Relaxed structures from a DFT study of interstitial O near the interface of amorphous HfO2 on amorphous In2O3

They can include metastable forms and reference structures, such as a clean host or a free molecule. Learned potentials proposed many of the starting structures, and made any amorphous part.

A periodic cell (Hf80In104O317), relaxed in HSE06:
501
Lattice="11 11 0 -11 11 0 0 0 26.2338" pbc="T T T"
O -0.114 9.51 0.027
O -0.131 20.473 0.062
Hf -3.274 8.137 0.233
Hf 7.644 8.109 0.18
O -1.499 18.047 0.192
Hf -5.41 5.502 0.345
O -1.471 7.184 0.295
O 5.813 9.448 0.276
O -5.184 9.476 0.276
Hf -5.457 16.497 0.332
O 0.036 4.587 0.356
O 0.048 15.544 0.395
O 3.847 6.458 0.518
In 1.848 16.666 0.526
O 3.901 17.462 0.523
In 1.799 5.711 0.574
In -1.14 11.259 0.623
O -9.934 11.84 0.641
O 1.074 11.853 0.583
In 9.893 11.291 0.738
O -3.242 11.868 0.742
O 7.777 11.783 0.77
O 2.728 3.678 1.003
O 2.748 14.667 1.01
O -8.212 9.699 1.132
O 2.774 9.695 1.111
In -6.705 8.303 1.399
In 4.268 8.293 1.392
In 5.758 11.347 1.414
In -5.239 11.357 1.39
In 0.787 13.913 1.445
In 0.767 2.962 1.451
O 6.423 7.099 1.566
O -4.516 7.181 1.632
O -7.175 12.307 1.604
O 3.806 12.278 1.623
O 8.595 9.065 1.675
O -2.34 9.34 1.689
In -0.339 19.113 1.803
O -1.13 2.204 1.888
In -0.275 8.336 1.911
O -1.076 12.975 1.918
In -3.041 13.86 2.034
O 1.506 18.163 2.043
O 1.492 7.231 2.088
In 7.916 13.978 2.056
O -5.41 15.616 2.111
O 5.607 15.627 2.13
In -8.803 11.208 2.453
In 2.13 11.159 2.457
O -4.86 13.026 2.633
O 6.133 13.05 2.611
In -6.774 14.107 2.692
In 4.214 14.091 2.703
O 0.994 4.748 2.91
O -2.704 4.851 2.941
O 10.211 10.707 2.912
O 1.008 15.704 2.923
O -2.706 15.724 2.969
O 0.235 10.164 3.08
O 0.39 20.896 3.109
O -5.34 10.215 3.236
O 1.347 1.947 3.317
O 5.698 10.245 3.266
O 1.374 12.945 3.311
O -6.799 7.575 3.381
O 4.209 7.603 3.377
In -3.496 9.236 3.354
In 7.579 9.314 3.391
In -4.401 16.954 3.406
In -4.446 5.964 3.45
In -0.839 5.356 3.646
In -0.834 16.275 3.635
O -0.944 18.356 3.714
In 2.366 6.478 3.797
O -0.934 7.466 3.768
In 2.336 17.474 3.794
In -0.696 12.451 3.943
In -0.776 1.594 3.96
O -2.726 13.037 4.11
O 8.21 13.171 4.148
O 3.496 4.549 4.162
O 3.502 15.533 4.175
O 7.227 7.62 4.429
O -3.817 7.613 4.484
O -8.281 10.601 4.492
O 2.691 10.583 4.52
In -4.633 11.986 4.56
In 6.343 12.036 4.579
O -6.622 13.069 4.633
In 1.602 3.629 4.663
O 4.375 13.044 4.658
In 1.599 14.612 4.671
O -0.547 14.417 4.822
O -0.537 3.503 4.857
In -6.738 9.076 4.85
In 4.244 9.09 4.858
O -3.069 10.473 4.944
In 0.808 9.591 5.04
O 7.858 10.541 5.012
O 2.253 8.063 5.302
O 2.264 19.078 5.32
In 0.926 20.715 5.298
O -4.581 5.043 5.423
O -4.568 16.055 5.381
In -2.724 3.639 5.647
O 1.303 5.609 5.575
In -2.034 7.545 5.639
In -2.677 14.577 5.557
O 1.297 16.605 5.574
In -2.009 18.507 5.606
O -0.301 0.509 5.699
O -1.774 5.524 5.705
O -0.272 11.47 5.699
O -1.766 16.478 5.689
In -6.182 14.779 5.796
In 4.792 14.76 5.825
O -5.869 10.741 6.122
In -7.74 11.931 6.104
In 3.21 11.893 6.145
O 5.077 10.726 6.196
O -4.304 13.427 6.211
O 6.668 13.43 6.272
O 1.844 2.558 6.431
O 1.832 13.543 6.428
O -0.62 8.898 6.469
O -0.651 19.908 6.472
O -6.329 7.963 6.626
O 4.651 7.958 6.631
In -1.974 10.551 6.666
In 8.994 10.564 6.696
In -0.213 4.948 7.01
In 2.632 6.743 6.996
In -0.231 15.954 7.019
In 2.628 17.739 6.992
In 6.041 6.375 7.118
O 4.205 5.245 7.218
In -4.974 6.363 7.164
O 7.628 7.848 7.158
O -3.386 7.886 7.192
O 4.179 16.247 7.226
O -1.364 3.12 7.447
O -6.759 13.381 7.441
In 0.343 1.579 7.523
O -9.105 10.854 7.469
In 0.344 12.588 7.538
O 4.204 13.38 7.469
O -1.348 14.12 7.461
O 1.896 10.918 7.635
In -4.98 12.375 7.838
In -5.219 9.337 7.864
In 5.703 9.372 7.89
In 5.986 12.382 7.893
O -3.57 10.783 8.045
O 1.591 5.016 8.138
O 7.401 10.776 8.106
O 1.563 16.003 8.142
O -0.913 17.453 8.329
O -0.904 6.406 8.351
O -0.854 11.102 8.399
O 10.15 11.089 8.407
In 2.973 3.598 8.535
O -3.702 5.141 8.592
O 1.688 7.683 8.568
In 0.41 9.284 8.594
In 2.969 14.617 8.568
O -3.727 16.147 8.607
O 1.667 18.678 8.551
In 0.324 20.226 8.619
O -6.274 10.938 8.922
O 4.692 10.985 9.024
In -2.7 7.163 9.079
O -5.046 7.638 9.091
O 5.972 7.692 9.096
In -2.734 18.162 9.077
O 1.553 2.106 9.334
In -2.266 3.498 9.366
O 1.501 13.179 9.371
In -2.297 14.495 9.36
In -8.305 11.285 9.509
In 2.657 11.368 9.627
O -4.369 13.362 9.579
O 6.598 13.391 9.616
In 0.722 6.04 9.734
O -1.402 8.856 9.686
In 0.702 17.047 9.716
O -1.469 19.87 9.716
O -0.48 4.29 9.969
In -2.346 10.783 9.987
In 8.614 10.812 10.032
O -0.566 15.37 10.031
O 4.042 4.156 10.181
O 4.063 15.235 10.164
In -4.974 15.458 10.16
In 6.056 15.485 10.167
O -9.591 9.938 10.365
O 1.388 9.97 10.445
O -1.697 1.793 10.619
O -1.68 12.795 10.635
O -4.283 9.961 10.738
In -5.349 11.745 10.79
O 6.624 10.032 10.865
In 5.56 11.865 10.866
In 0.425 2.871 11.117
In -5.309 7.991 11.143
In 5.666 7.987 11.148
In 0.347 13.881 11.098
O -3.055 7.299 11.162
O -7.317 12 11.247
O -3.081 18.285 11.174
O -3.152 4.259 11.296
O -7.421 7.435 11.259
O 3.574 7.423 11.258
O 3.592 12.182 11.347
O -3.196 15.227 11.31
O 0.465 7.164 11.446
O 0.449 18.163 11.428
O 1.67 4.784 11.532
O 1.676 15.751 11.534
O -5.245 5.901 11.712
O 5.725 5.88 11.701
In -1.298 8.264 11.808
In -1.33 19.261 11.825
In 1.988 19.598 11.84
In 2.001 8.587 11.868
In 3.674 16.425 11.948
In 3.651 5.41 11.956
O -1.969 10.27 12.064
O 8.979 10.261 12.103
In -2.74 13.559 12.432
In 8.307 13.58 12.42
O -4.268 12.134 12.47
O 6.721 12.226 12.492
In -3.312 5.868 12.716
O 0.954 12.593 12.718
In -3.349 16.85 12.721
O 1.152 1.753 12.766
O -0.764 3.676 12.849
In -7.79 13.092 12.924
O -0.765 14.678 12.882
In 0.216 16.505 12.917
In 0.237 5.518 12.985
In 3.034 13.268 13.067
O -6.588 14.698 13.115
O 4.46 14.718 13.106
O 5.807 8.65 13.168
O -5.183 8.702 13.154
In -3.79 10.239 13.25
In 7.079 10.273 13.153
O 0.195 9.073 13.294
In -0.494 11.016 13.292
O 0.175 19.997 13.304
O -1.491 6.786 13.387
O -1.509 17.759 13.393
O -7.906 9.08 13.522
O 3.109 9.093 13.547
In 10.16 10.75 13.738
O -1.734 12.56 14.005
O 9.287 12.59 14.015
O 3.983 17.095 14.146
O 3.984 6.095 14.173
O -3.833 14.443 14.159
O 7.22 14.456 14.173
O 1.636 14.887 14.212
O 1.469 4.126 14.309
Hf 0.175 2.659 14.537
O -4.253 5.994 14.552
O -7.309 11.969 14.582
O 3.662 12.027 14.599
Hf 0.119 13.659 14.602
O -4.271 16.978 14.569
O 0.811 6.567 14.727
Hf -6.498 8.096 14.691
Hf 4.507 8.114 14.721
O -2.284 9.285 14.69
O 8.784 9.313 14.668
O 0.776 17.372 14.742
In -8.769 10.429 14.785
In 2.26 10.457 14.826
Hf -5.624 15.321 14.802
Hf 5.433 15.311 14.789
O 0.519 0.542 15.125
Hf -0.545 8.071 15.126
O 6.908 11.325 15.131
O 0.513 11.569 15.111
O -4.103 11.354 15.154
Hf -0.541 18.935 15.152
Hf 2.414 5.552 15.528
Hf 2.459 16.485 15.511
Hf -3.072 13.205 15.608
Hf 7.966 13.206 15.62
O -1.301 3.597 15.659
O 1.2 8.906 15.746
O -1.33 14.623 15.657
O 1.183 19.829 15.702
O -4.862 8.391 15.817
O 6.207 8.415 15.793
O 3.576 3.885 15.923
O 3.622 14.856 15.926
O -7.175 9.75 16.071
O 3.89 9.779 16.059
Hf -6.079 11.613 16.203
Hf 4.941 11.634 16.193
O -1.759 6.53 16.257
O 3.341 7.238 16.334
O -5.115 13.598 16.262
O 5.924 13.598 16.257
O -1.792 17.494 16.264
O 3.324 18.189 16.302
Hf -3.839 6.836 16.422
Hf -3.863 17.815 16.44
Hf 8.062 10.037 16.501
Hf -2.91 10.084 16.491
O 0.937 2.446 16.566
O -1.854 11.838 16.586
O 9.163 11.778 16.565
O 0.898 13.458 16.604
O -5.273 5.35 16.679
O -5.308 16.349 16.699
O -0.955 9.381 16.909
O -0.998 20.253 16.887
Hf -1.592 4.734 17.267
Hf -1.62 15.714 17.298
Hf 0.112 0.812 17.406
O 1.735 5.081 17.376
Hf 2.258 8.55 17.401
Hf 0.096 11.778 17.397
O 1.772 16.056 17.364
Hf 2.278 19.546 17.358
O -2.951 3.23 17.472
O -4.755 10.702 17.474
O 6.26 10.718 17.479
O -2.979 14.219 17.472
Hf 2.568 3.154 17.635
O -7.348 12.159 17.625
O 3.672 12.174 17.625
Hf 2.587 14.125 17.648
O -3.174 8.375 17.742
O 7.782 8.349 17.768
O -9.518 10.418 17.887
O 1.525 10.438 17.9
Hf -4.773 14.977 17.997
Hf 6.253 14.991 17.993
O 0.656 7.506 18.138
O 0.679 18.478 18.109
O -3.347 5.617 18.232
O -3.364 16.599 18.241
O -6.607 14.429 18.556
O 4.414 14.448 18.56
O -0.39 4.45 18.78
Hf -1.091 8.619 18.817
O -2.518 10.373 18.821
O 8.493 10.352 18.815
O -0.377 15.449 18.777
Hf -1.062 19.6 18.825
O 1.498 1.692 18.94
O 1.515 12.691 18.95
O -0.916 1.557 19.04
O -0.899 12.546 19.042
Hf -4.425 9.666 19.122
Hf 6.573 9.669 19.13
O -7.827 9.051 19.176
O 3.182 9.064 19.202
Hf 1.223 16.828 19.349
Hf 1.198 5.832 19.369
O -5.154 7.834 19.379
O 5.824 7.846 19.397
Hf -8.079 11.157 19.374
Hf 2.931 11.167 19.383
O 2.131 3.904 19.633
O 3.124 6.302 19.561
O 2.145 14.901 19.634
O 3.152 17.285 19.58
O -1.958 7.196 19.91
O -6.034 10.693 19.929
O 4.978 10.732 19.915
O -1.958 18.182 19.895
Hf 0.24 2.931 20.139
Hf 0.254 13.929 20.131
O -4.874 15.449 20.075
O 6.148 15.458 20.079
Hf -3.851 6.386 20.22
Hf -3.865 17.39 20.209
O -0.501 9.89 20.252
O -0.496 20.897 20.253
Hf -2.042 11.583 20.436
Hf 8.959 11.575 20.436
Hf -6.968 7.688 20.503
Hf 4.016 7.677 20.512
Hf -6.909 14.64 20.526
Hf 4.106 14.669 20.529
O -3.787 12.775 20.606
O 7.223 12.785 20.62
O 0.486 18.423 20.614
O 0.49 7.414 20.654
O -7.33 12.679 20.778
O 3.68 12.702 20.793
O -3.799 10.221 21.059
O 7.197 10.232 21.06
O 0.284 4.899 21.182
O -9.073 10.741 21.215
O 1.933 10.749 21.221
O 0.291 15.904 21.173
O -2.568 5.121 21.304
O -1.392 13.459 21.335
O -2.581 16.12 21.276
O -1.396 2.449 21.351
O 5.465 6.634 21.499
O -5.521 6.653 21.502
Hf -5.361 11.749 21.548
Hf 5.637 11.77 21.539
Hf 0.845 9.091 21.737
Hf 0.847 20.083 21.727
Hf -3.564 14.475 21.827
Hf -1.1 17.511 21.822
Hf -1.099 6.525 21.853
Hf 7.453 14.476 21.856
O 1.105 2.455 21.994
O 3.199 4.692 21.976
O -3.194 7.567 22.022
O 2.777 8.068 22.047
O 1.107 13.471 21.999
O 3.204 15.699 21.991
O -3.214 18.575 21.99
O 2.78 19.071 22.034
O -5.629 13.825 22.138
O 5.385 13.846 22.147
O -1.662 11.103 22.381
O 9.333 11.094 22.387
O -0.989 19.499 22.623
O -0.986 8.506 22.651
O 4.276 10.931 22.744
O -6.742 10.931 22.751
Hf -8.521 12.054 22.829
Hf 2.49 12.068 22.826
Hf -2.952 9.547 22.894
Hf 8.045 9.533 22.89
Hf 1.322 4.434 23.012
Hf 1.318 15.441 23.013
O -4.541 4.779 23.206
O 0.674 6.453 23.191
O -4.557 15.761 23.176
O 0.683 17.465 23.17
Hf -0.759 1.752 23.301
Hf -0.759 12.784 23.285
Hf -4.541 6.804 23.381
Hf 6.464 6.781 23.361
O -4.218 11.298 23.514
O 6.8 11.282 23.545
O -2.793 13.73 23.485
O 8.212 13.718 23.521
O -4.846 8.83 23.642
Hf -6.571 15.383 23.62
Hf 4.439 15.388 23.632
O 6.167 8.807 23.669
O 1.147 9.033 23.827
O -10.166 11.585 23.843
O 0.838 11.601 23.832
O -7.998 13.805 23.823
O 3.019 13.81 23.836
O 1.143 20.032 23.825
O -1.736 6.252 23.93
O -1.743 17.247 23.863
O -0.244 3.631 23.983
O 4.552 6.423 23.966
Hf 2.613 7.304 24.008
O -0.25 14.657 23.993
O 4.543 17.432 23.957
Hf 2.61 18.311 23.999
O 2.505 5.216 24.488
Hf 5.038 10.299 24.549
O 2.497 16.221 24.506
Hf -5.973 10.3 24.553
Hf -0.527 7.863 24.7
Hf -0.536 18.858 24.662
O -2.419 8.995 24.806
O 8.592 8.969 24.789
O -7.498 8.916 24.922
O 3.514 8.92 24.91
O -7.857 11.428 24.904
O 3.167 11.437 24.883
O -1.623 12.108 25.015
O 9.419 12.112 25.068
Hf 7.488 12.715 25.142
Hf -3.541 12.767 25.104
In -1.569 4.693 25.316
O -4.11 6.564 25.416
In -1.562 15.786 25.366
O -4.112 17.486 25.383
O -6.01 14.865 25.505
O 4.981 14.899 25.53
O 1.276 7.363 25.604
Hf -9.234 10.085 25.577
Hf 1.784 10.108 25.55
O -5.489 12.12 25.588
O 5.522 12.11 25.618
O 1.265 18.346 25.595
In -7.438 13.245 25.884
In 3.582 13.234 25.9
O -3.146 3.569 26.169
O -3.09 14.566 26.176

A periodic cell (Hf80In104O317, charge -1, net moment 1 μB), relaxed in HSE06:
501
Lattice="11 11 0 -11 11 0 0 0 26.2338" pbc="T T T"
O -0.116 9.477 0.014
O -1.362 7.098 0.234
Hf -3.186 8.044 0.214
Hf 7.72 8.136 0.271
O 5.798 9.481 0.289
O -1.484 18.197 0.343
O 0.035 4.585 0.38
Hf -5.461 5.588 0.355
O -0.078 15.49 0.434
Hf -5.416 16.502 0.355
In 1.839 5.701 0.518
O 3.903 6.475 0.511
O 3.789 17.427 0.503
O 0.943 0.963 0.554
O -6.169 9.719 0.609
O 1.039 11.81 0.584
In 1.733 16.598 0.568
In -1.209 11.171 0.68
In 9.807 11.294 0.656
O 7.722 11.887 0.744
O -3.289 11.924 0.851
O 2.712 3.709 1.013
O 2.673 14.638 0.979
O -8.739 9.721 1.117
O 2.771 9.694 1.107
In 0.734 2.964 1.444
In 4.269 8.305 1.397
In 5.728 11.362 1.399
In 0.739 13.823 1.378
In -7.396 8.233 1.458
In -5.32 11.401 1.465
O -4.398 7.089 1.58
O 6.495 7.158 1.641
O 3.785 12.292 1.61
O -2.281 9.301 1.703
O 8.628 9.377 1.704
O -7.288 12.33 1.658
In -0.231 8.294 1.886
O -1.101 12.924 1.936
In -0.228 19.394 1.877
O -1.135 2.025 1.955
In -3.075 13.84 2.043
In 7.916 13.894 2.04
O 1.539 7.202 2.054
O 5.547 15.646 2.115
O -5.453 15.651 2.145
O 1.601 18.271 2.056
In -8.973 11.25 2.455
In 2.114 11.153 2.45
O 6.105 13.046 2.631
O -4.929 13.079 2.685
In -6.83 14.118 2.728
In 4.196 14.091 2.697
O 0.974 4.745 2.939
O 1.02 15.82 2.895
O -2.718 4.74 2.999
O -2.736 15.718 2.986
O 0.249 10.131 3.062
O 0.142 21.218 3.11
O 1.3 1.999 3.332
In -3.513 9.263 3.333
O 5.637 10.241 3.265
O 1.354 12.964 3.282
In -4.428 5.943 3.417
O -6.858 7.592 3.389
O 4.218 7.592 3.385
In 7.481 9.265 3.375
O -5.322 10.288 3.374
In -4.441 16.94 3.445
In -0.863 16.337 3.567
In -0.856 5.341 3.651
O -0.864 18.445 3.719
In 2.357 6.459 3.787
O -0.904 7.443 3.759
In 2.317 17.451 3.845
In -0.761 1.494 3.974
In -0.725 12.471 3.958
O -2.76 13.047 4.129
O 8.213 13.073 4.142
O 3.47 4.552 4.196
O 3.479 15.515 4.172
O -3.803 7.608 4.431
O 7.254 7.587 4.442
O -8.345 10.604 4.509
O 2.664 10.59 4.523
In -4.658 12 4.608
In 6.326 12.008 4.587
In 1.57 14.617 4.635
In 1.561 3.636 4.693
O 4.357 13.041 4.66
O -6.669 13.061 4.692
In -6.78 9.11 4.846
O -0.561 14.453 4.76
O -0.586 3.459 4.858
In 4.205 9.091 4.857
In 0.782 9.586 5.026
O -3.062 10.467 4.958
O 7.876 10.498 4.975
In 0.777 20.629 5.044
O 2.234 8.056 5.283
O 2.204 19.082 5.313
O -4.603 5.048 5.401
O -4.587 16.044 5.418
In -2.708 14.61 5.541
In -2.731 3.619 5.573
O 1.267 5.614 5.587
In -2.044 7.553 5.615
O -1.754 16.499 5.643
O 1.307 16.588 5.594
In -1.999 18.523 5.625
O -0.317 0.501 5.722
O -1.804 5.522 5.687
O -0.284 11.476 5.695
In -6.21 14.764 5.834
In 4.778 14.764 5.816
In -7.81 11.912 6.149
In 3.193 11.907 6.137
O -5.932 10.746 6.215
O 5.068 10.732 6.184
O -4.316 13.426 6.254
O 6.662 13.435 6.26
O 1.807 13.558 6.411
O 1.811 2.564 6.452
O -0.636 8.906 6.466
O -0.651 19.922 6.459
O -6.375 7.97 6.621
O 4.632 7.967 6.629
In -2 10.557 6.683
In 8.98 10.559 6.687
In -0.254 4.96 7
In 2.605 6.748 6.986
In -0.228 15.951 6.99
In 2.619 17.77 7.003
In -4.987 6.38 7.135
In 6.016 6.383 7.148
O 4.173 5.258 7.225
O -3.41 7.878 7.163
O 7.609 7.866 7.157
O 4.173 16.258 7.222
O -1.353 14.139 7.44
O -1.369 3.142 7.481
In 0.335 12.598 7.534
O -6.8 13.39 7.487
O 4.189 13.389 7.469
In 0.314 1.608 7.551
O -9.124 10.934 7.639
O 1.888 10.934 7.634
In -5.299 9.376 7.883
In 5.699 9.379 7.879
In -5.018 12.393 7.895
In 5.978 12.404 7.899
O 1.547 5.022 8.145
O -3.603 10.787 8.078
O 7.387 10.79 8.08
O 1.558 16.034 8.149
O -0.94 6.433 8.322
O -0.937 17.433 8.292
O -0.876 11.124 8.397
O 10.113 11.121 8.41
O 1.663 7.703 8.55
In 2.951 3.634 8.567
O -3.733 5.168 8.608
In 0.393 9.313 8.587
In 2.958 14.641 8.562
O -3.727 16.162 8.609
O 1.656 18.712 8.561
In 0.393 20.327 8.596
O -6.304 10.984 9.035
O 4.698 10.988 9.023
In -2.733 7.191 9.064
O -5.057 7.695 9.093
O 5.956 7.699 9.092
In -2.725 18.19 9.062
O 1.496 2.187 9.383
In -2.291 3.532 9.379
O 1.502 13.19 9.37
In -2.292 14.524 9.353
In -8.336 11.384 9.628
In 2.664 11.381 9.619
O -4.392 13.389 9.622
O 6.599 13.392 9.628
In 0.677 6.08 9.7
O -1.426 8.879 9.676
In 0.667 17.086 9.695
O -1.423 19.874 9.682
In -2.387 10.814 9.997
In 8.612 10.811 10.004
O -0.56 15.386 10.031
O -0.56 4.393 10.064
O 4.048 4.24 10.168
O 4.046 15.235 10.17
In -4.962 15.482 10.178
In 6.034 15.489 10.176
O -9.615 9.989 10.441
O 1.388 9.982 10.43
O -1.689 1.821 10.637
O -1.686 12.822 10.621
O -4.324 10.019 10.831
O 6.676 10.02 10.83
In -5.417 11.822 10.887
In 5.584 11.823 10.885
In 0.358 2.897 11.115
In -5.324 8.019 11.15
In 0.357 13.901 11.102
O -3.067 7.321 11.155
In 5.683 8.016 11.151
O -3.064 18.315 11.155
O -3.185 4.262 11.322
O -7.425 7.444 11.258
O 3.582 7.446 11.259
O 3.613 12.159 11.345
O -3.179 15.26 11.316
O 0.471 7.167 11.431
O -7.387 12.168 11.353
O 0.467 18.163 11.433
O 1.682 4.743 11.56
O 1.676 15.741 11.554
O -5.263 5.919 11.707
O 5.742 5.917 11.707
In -1.301 8.278 11.789
In -1.303 19.274 11.797
In 2.003 8.605 11.857
In 1.998 19.603 11.86
In 3.665 5.433 11.956
In 3.659 16.433 11.955
O -1.956 10.288 12.051
O 9.04 10.283 12.059
In -2.716 13.587 12.434
In 8.281 13.59 12.444
O -4.243 12.174 12.503
O 6.753 12.175 12.505
O 0.962 1.597 12.736
In -3.336 5.895 12.712
O 0.965 12.602 12.73
In -3.331 16.887 12.713
O -0.762 3.686 12.894
In 0.22 5.516 12.928
O -0.764 14.686 12.881
In 0.224 16.514 12.935
In 3.043 13.245 13.053
In -7.958 13.252 13.064
O -6.549 14.715 13.108
O 4.444 14.714 13.107
O -5.176 8.69 13.169
O 5.827 8.689 13.171
In -3.795 10.247 13.22
In 7.202 10.25 13.224
O 0.199 9.055 13.274
In -0.511 10.994 13.332
In 10.492 10.997 13.328
O 0.2 20.056 13.279
O -1.497 6.797 13.369
O -1.496 17.794 13.374
O -7.891 9.101 13.538
O 3.11 9.106 13.536
O -1.721 12.567 14.009
O 9.279 12.567 14.015
O 3.976 17.099 14.15
O 1.619 3.913 14.234
O 3.98 6.098 14.15
O -3.802 14.453 14.174
O 7.197 14.458 14.179
O 1.604 14.932 14.235
Hf 0.129 2.658 14.609
O -4.267 5.998 14.553
O -7.353 12.024 14.613
O 3.652 12.024 14.606
Hf 0.125 13.661 14.602
O -4.257 16.991 14.558
O 0.78 6.429 14.722
Hf -6.491 8.109 14.702
Hf 4.506 8.108 14.701
O -2.261 9.295 14.661
O 8.742 9.29 14.67
O 0.782 17.441 14.723
In -8.75 10.441 14.833
In 2.25 10.444 14.833
Hf -5.586 15.317 14.796
Hf 5.408 15.321 14.794
O 0.513 0.551 15.125
Hf -0.559 8.03 15.108
O 6.905 11.35 15.149
O 0.515 11.558 15.121
Hf -0.556 19.033 15.116
O -4.099 11.346 15.151
Hf 2.437 5.504 15.508
Hf 2.434 16.512 15.512
Hf -3.056 13.199 15.616
Hf 7.945 13.203 15.621
O -1.314 3.624 15.668
O 1.196 8.842 15.7
O -1.32 14.627 15.657
O 1.198 19.843 15.713
O -4.834 8.406 15.812
O 6.157 8.396 15.817
O 3.615 3.871 15.931
O 3.606 14.875 15.927
O -7.133 9.761 16.064
O 3.867 9.763 16.063
Hf -6.067 11.623 16.2
Hf 4.933 11.626 16.196
O -1.774 6.521 16.252
O 3.325 7.2 16.306
O -5.092 13.597 16.261
O 5.905 13.6 16.263
O -1.768 17.524 16.256
O 3.33 18.202 16.31
Hf -3.848 6.832 16.427
Hf -3.847 17.83 16.43
Hf -2.915 10.066 16.479
Hf 8.095 10.071 16.479
O 0.912 2.444 16.604
O -1.848 11.819 16.585
O 9.154 11.824 16.589
O 0.899 13.455 16.601
O -5.287 5.354 16.682
O -5.284 16.35 16.688
O -0.968 9.326 16.873
O -0.959 20.341 16.892
Hf -1.61 4.739 17.295
Hf -1.61 15.736 17.288
Hf 0.104 0.773 17.405
O 1.753 5.051 17.355
Hf 2.256 8.528 17.374
Hf 0.097 11.785 17.407
O 1.748 16.065 17.362
Hf 2.263 19.529 17.384
O -2.965 3.232 17.475
O -4.748 10.716 17.481
O 6.257 10.71 17.47
O -2.962 14.227 17.47
Hf 2.588 3.126 17.646
O -7.324 12.157 17.639
O 3.67 12.173 17.626
Hf 2.576 14.136 17.645
O -3.185 8.367 17.742
O 7.826 8.369 17.738
O -9.479 10.418 17.879
O 1.521 10.427 17.856
Hf -4.756 14.982 17.995
Hf 6.238 14.989 17.991
O 0.66 7.478 18.106
O 0.659 18.486 18.127
O -3.36 5.614 18.233
O -3.354 16.609 18.237
O -6.586 14.422 18.565
O 4.399 14.452 18.555
O -0.38 4.445 18.779
Hf -1.092 8.6 18.793
O -2.504 10.361 18.806
O 8.491 10.362 18.812
O -0.387 15.443 18.776
Hf -1.089 19.601 18.81
O 1.504 12.68 18.945
O -0.9 1.541 19.041
O 1.517 1.673 18.952
O -0.912 12.55 19.049
Hf -4.425 9.668 19.125
Hf 6.581 9.659 19.111
O -7.818 9.056 19.177
O 3.17 9.051 19.175
Hf 1.223 5.814 19.348
O -5.163 7.841 19.384
O 5.852 7.824 19.366
Hf -8.063 11.148 19.394
Hf 2.929 11.152 19.37
Hf 1.204 16.823 19.362
O 3.148 6.294 19.533
O 2.152 3.89 19.627
O 2.136 14.897 19.629
O 3.121 17.317 19.567
O -1.962 7.188 19.891
O 4.974 10.69 19.916
O -1.97 18.185 19.901
O -6.025 10.678 19.973
Hf 0.259 2.916 20.135
Hf 0.244 13.918 20.14
O -4.854 15.435 20.083
O 6.136 15.445 20.074
Hf -3.864 6.386 20.223
O -0.471 9.876 20.208
Hf -3.863 17.369 20.232
O -0.499 20.881 20.24
Hf -2.043 11.563 20.439
Hf 8.957 11.574 20.431
Hf -6.988 7.698 20.52
Hf 4.039 7.673 20.483
Hf -6.881 14.624 20.538
Hf 4.104 14.647 20.53
O 0.51 7.376 20.611
O -3.773 12.767 20.644
O 7.222 12.777 20.613
O 0.469 18.403 20.637
O -7.329 12.674 20.818
O 3.69 12.682 20.765
O -3.763 10.214 21.04
O 7.203 10.216 21.046
O 0.304 4.875 21.179
O -2.561 5.092 21.246
O -9.063 10.722 21.226
O 1.935 10.743 21.206
O 0.282 15.878 21.17
O -1.382 2.435 21.342
O -2.563 16.094 21.288
O -1.39 13.433 21.373
O -5.557 6.627 21.476
O 5.475 6.643 21.496
Hf 5.639 11.753 21.534
Hf -5.332 11.715 21.616
Hf 0.857 9.059 21.69
Hf 0.822 20.077 21.733
Hf -1.088 6.488 21.812
Hf 7.429 14.486 21.835
Hf -1.107 17.504 21.839
Hf -3.54 14.456 21.87
O 1.112 2.445 21.988
O 3.224 4.694 21.972
O -3.203 7.519 22.007
O 2.796 8.066 22.007
O 1.118 13.444 21.986
O 3.196 15.684 21.981
O -3.204 18.539 22.011
O 2.739 19.058 22.042
O 5.377 13.825 22.142
O -5.607 13.826 22.166
O -1.639 11.059 22.375
O 9.34 11.081 22.373
O -0.962 8.459 22.562
O -1.022 19.478 22.632
O 4.264 10.936 22.739
O -6.723 10.956 22.82
Hf 2.483 12.046 22.823
Hf -8.473 12.064 22.822
Hf -2.958 9.511 22.89
Hf 8.036 9.532 22.878
Hf 1.35 4.415 23.011
Hf 1.321 15.41 22.998
O -4.574 4.795 23.155
O 0.725 6.449 23.166
O -4.534 15.781 23.198
O 0.657 17.42 23.16
Hf -0.759 1.761 23.276
Hf -0.771 12.713 23.315
Hf -4.606 6.837 23.356
Hf 6.466 6.806 23.396
O -4.921 8.85 23.469
O -4.177 11.313 23.5
O 6.789 11.305 23.51
O 8.225 13.765 23.499
O 6.127 8.837 23.59
O -2.773 13.751 23.566
Hf -6.55 15.386 23.628
Hf 4.427 15.392 23.637
O 1.156 9.03 23.782
O -10.162 11.562 23.814
O 0.839 11.582 23.85
O -8.002 13.827 23.817
O 3.03 13.792 23.819
O 1.058 19.982 23.832
O -1.668 6.187 23.868
O 4.555 6.429 23.945
O -1.754 17.209 23.934
O -0.203 3.604 24.002
Hf 2.64 7.307 23.971
O -0.215 14.582 24.008
O 4.492 17.441 23.956
Hf 2.541 18.284 24.014
O 2.517 5.22 24.496
Hf 5.027 10.3 24.541
O 2.472 16.183 24.497
Hf -0.478 7.809 24.628
O -2.327 8.837 24.694
Hf -5.984 10.218 24.691
Hf -0.584 18.834 24.711
O 8.512 8.93 24.783
O -7.632 8.922 24.896
O 3.522 8.923 24.887
O 3.153 11.428 24.89
O -7.873 11.472 24.92
O -1.646 12.019 25.048
O 9.355 12.084 24.999
Hf -3.571 12.674 25.129
Hf 7.451 12.764 25.095
In -1.547 4.702 25.313
In -1.611 15.612 25.275
O -4.133 6.555 25.353
O -4.123 17.572 25.424
Hf 1.768 10.081 25.539
Hf -9.352 10.212 25.451
O -6.033 14.914 25.529
O 4.994 14.929 25.535
O 1.34 7.387 25.583
O 5.502 12.135 25.585
O -5.521 12.168 25.616
O 1.177 18.242 25.614
O -4.347 9.648 25.909
In 3.584 13.245 25.877
In -7.441 13.264 25.908
O -3.085 3.558 26.174
O -3.16 14.542 26.188
O -0.225 20.531 26.201
